BiSbSSe2 (space group Cm) by r²SCAN+D3(BJ) → average bond length from Se to its 3 closest atoms 2.854 angstrom